Calculated properties

- FePt2Ni2 (space group C2/m): PBEsol+SOC density of states N(E) averaged over approximately EF ± 0.4 eV 1.241 states/eV per atom, highest spin magnetic moment among all atomic sites 2.737 μ_B, highest atom-resolved orbital moment mL in absolute value 0.051 μ_B
- AsGa2In2P3 (space group R3m): HSE06 calculated band gap 1.04 eV
- AuSn (space group P21/m): r²SCAN length of lattice vector a 4.295 Å, unit-cell parameter b 3.762 Å, unit-cell parameter c 5.620 Å, volumetric mass density 11.86 g/cm^3, mean nearest-neighbour (NN) spacing 2.811 Å, angle β between the conventional lattice vectors a and c 103.2 deg; vs lab value: AuSn (δ, NiAs type, P63/mmc): density = 11.74 g/cm³
- GaHRb (space group R-3m): HSE06 calculated band gap 0.00 eV